We ran DFT-PBE on GaFe3O6 (space group R3) (remark: doubtful) and found that its hole conductivity effective mass (directional harmonic mean) is 1.649 m_e.
When cubic perovskite CaRuO3 is calculated with DFT-PBEsol, the density ρ is 5.453 g/cm3, the mean distance to the closest neighbouring atom is 2.091 angstrom, the unit cell dimension a is 3.862 angstrom and the mean Ca-site bond distance (CN = 12) is 2.731 angstrom.
We ran DFT-PBE on ZnSiN2 (space group R3m) (+0.5% biaxial strain in the (0001) plane) and found that its unit cell dimension a is 3.101 angstrom, its c lattice constant is 15.65 angstrom, its density ρ is 4.642 g/cm3, its mean distance to the closest neighbouring atom is 1.794 angstrom, its shortest Si nearest-neighbour distance is 1.660 angstrom and its longest Si bond length in the first coordination shell is 1.660 angstrom.
When K2SnGeCl6 (space group Pm) is calculated with SevenNet-0 (machine-learned potential), the average volume per atom is 32.9 Å3/atom.
When TaNbCN (space group P3m1) (under biaxial strain of -3.6% in the (10-10) plane) is calculated with revPBE, the mean density of states in a window of roughly ±0.2 eV centred on EF is 0.586 states/eV per atom, the Fermi velocity averaged over the Fermi surface is 4.139 10⁵ m/s, the energy relative to the unstrained structure is 20.91 meV per atom and the average in-plane stress (tensile positive) is -6.151 GPa.
When Mg6WTeO12 (space group R-3) (using the Mg6TeSeO12 cell parameters) is calculated with mBJ, the calculated E_gap is 4.69 eV.
When AlB3N4 (space group Pmm2) is calculated with PBE+D3(BJ), the unit cell dimension a is 2.640 angstrom, the unit-cell parameter b is 6.383 angstrom, the c lattice constant is 4.706 angstrom, the density ρ is 2.417 g/cm3, the mean distance to the closest neighbouring atom is 1.500 angstrom and the shortest B nearest-neighbour distance is 1.367 angstrom.
When Zr3GeO8 (space group I-42m) is calculated with HSE06@PBE, the calculated E_gap is 6.05 eV.
We ran r²SCAN+rVV10 on VMoS2Te2 (space group P-6m2) and found that its mean density of states in a window of roughly ±0.2 eV centred on EF is 0.454 states/eV per atom, its near-EF spin polarization is 10.24 % and its largest atomic spin magnetic moment is 1.253 μB.
When GeSnSeTe (space group P4/mmm) is calculated with PET-MAD-S 1.6 (machine-learned potential), the elastic constant C44 is 16.09 GPa, the Poisson's ratio from the Hill-averaged bulk and shear moduli is 0.246, the longitudinal wave speed cL in a polycrystal is 3.736 km/s, the vt (polycrystal) is 2.168 km/s and the Debye temperature from elastic constants is 237.9 K.
When SnSi3C4 (space group P-43m) (+1% uniaxial deformation along [111], cell otherwise fixed) is calculated with PBE0@PBE, the calculated Eg^dir is 3.111 eV.
When GeSi11 (space group Cm) (under biaxial strain of -2.4% in the (001) plane) is calculated with DFT-PBEsol, the energy relative to the unstrained structure is 13.86 meV per atom and the average in-plane stress (tensile positive) is -4.659 GPa.
We ran DFT-r2SCAN on MgLa2Ge2 (magnesium lanthanum germanide) (space group P4/mbm) (uniaxially strained by -3% along [110]) and found that its mean density of states in a window of roughly ±0.2 eV centred on EF is 0.340 states/eV per atom.
When wurtzite GaAs (space group P63mc) is calculated with DFT-PBEsol, the formation energy per atom is -0.30 eV per atom. In the lab, GaAs (F-43m) shows a formation enthalpy of -71 kJ/mol.
When TaReS2Te2 (space group P-6m2) is calculated with PBE+D3(BJ), the average volume per atom is 20.0 Å3/atom.
We ran DFT-PBEsol on intermetallic CoFe (space group Cmm2) (under biaxial strain of +4.5% in the (010) plane) and found that its longest Co bond length in the first coordination shell is 2.526 angstrom and its lattice strain Δd/d0 of the (010) planes is -3.495 %.
We ran PBE+D3(BJ) on CuAlCl2Br2 (space group Cm) (uniaxially strained by +2% along [010]) and found that its average volume per atom is 23.5 Å3/atom.
We ran rev-vdW-DF2 on SnWTe4 (tin tungsten telluride) (space group P3m1) and found that its average volume per atom is 28.5 Å3/atom.
We ran DFT-PBE on BiVTe4 (bismuth vanadium telluride) (space group P-6m2) (remark: doubtful: it includes the strain energy of another functional's geometry) and found that its formation energy per atom is -0.04 eV per atom.
When Sn2GeSi (space group P3m1) (under biaxial strain of +1.5% in the (0001) plane) is calculated with GFN1-xTB (tight binding) (remark: without LO-TO splitting), the top zone-centre optical mode is 344 1/cm.
We ran DFT-PBEsol on MgZnSc4O8 (space group F-43m) (-1.2% uniaxial strain along [001]) and found that its calculated E_gap is 3.53 eV.
When HfSnSe4 (space group Cmmm) is calculated with DFT-HSE06, the calculated E_gap is 0.00 eV.
When NASICON-type CaTi4P6O24 (uniaxially strained by +2.25% along [0001]) is calculated with TPSS, the calculated E_gap is 3.08 eV.
We ran DFT-PBEsol on TaSiC2 (space group P3m1) and found that its average volume per atom is 12.2 Å3/atom.
We ran PET-MAD-S 1.6 (machine-learned potential) on intermetallic LiBeBi (space group P63/mmc) and found that its lowest optical-branch frequency at the BZ center (negative for an imaginary mode) is -90.75 1/cm.
We ran PET-OMat-S (machine-learned potential) on NiMgZn2 (space group P4/mmm) and found that its lowest optical-branch frequency at the BZ center (negative for an imaginary mode) is 130.8 1/cm.
We ran DFT-PBEsol on FeCoB2 (iron cobalt boride) (space group Pmc21) (under biaxial strain of -3.6% in the (001) plane) and found that its longest Fe bond length in the first coordination shell is 2.152 angstrom and its lattice strain Δd/d0 of the (001) planes is 4.477 %.
We ran DFT-PBE on SnGe (tin germanide) (space group P3m1) and found that its unit cell dimension a is 4.387 angstrom, its c lattice constant is 14.41 angstrom, its density ρ is 5.293 g/cm3, its mean distance to the closest neighbouring atom is 2.667 angstrom and its shortest Sn nearest-neighbor distance is 2.661 angstrom.
We ran DFT-PBE on Ho2Co2Pb (space group P4/mbm) and found that its average volume per atom is 20.3 Å3/atom.
We ran SevenNet-0+D3(BJ) (machine-learned potential) on ScCu3Al2O6 (scandium copper aluminum oxide) (space group C2/m) (remark: without LO-TO splitting) and found that its top zone-centre optical mode is 706 1/cm.
When layered perovskite Sr2RuO4 (space group I4/mmm) (-3% biaxial strain in the (001) plane) is calculated with DFT-PBEsol, the mean density of states in a window of roughly ±0.2 eV centred on EF is 0.375 states/eV per atom, the energy relative to the unstrained structure is 31.73 meV per atom and the average in-plane stress (tensile positive) is -13.72 GPa.
We ran DFT-PBE on a sheet of SnBiSbTe4 (-3% biaxial strain in its plane) and found that its E_vac − E_CBM is 3.94 eV.